| formula | symmetry | method | result |
|---|---|---|---|
| Y4AgTe3 | Cmmm | r²SCAN+rVV10 | V_zz at the Ag nucleus 8.14 ×10²¹ V/m²; EFG asymmetry (Ag) 0.45 |
| Ge2 Pt1 Y3 Zn3 | P-62m | r²SCAN | V_zz at the Ge nucleus -9.00 ×10²¹ V/m²; EFG asymmetry (Ge) 0.00; modulus of the germanium nuclear quadrupole coupling e²Qq/h 42.7 MHz; highest-frequency Ge NQR line 7.11 MHz |